Si1 Sn1 (space group R-3m, rhombohedral) ((11-20)-plane biaxial strain: +1%) was studied in PET-OMat-S (machine-learned potential) (remark: without LO-TO splitting), where its ω_max(Γ) equals 424 cm-1.